DFT results

Within HSE06 on r²SCAN geometries, an In atom (bonded to 6 O at 2.11 to 2.37 Å) in low-density a-InGaZnO4 model with ρ = 5.24 g·cm⁻³ (defect-free quenched configuration #1) (remark: such values missed their lab check, which had only other elements; a learned potential made the glass) is found to have a ¹¹⁵In C_Q of -152 MHz.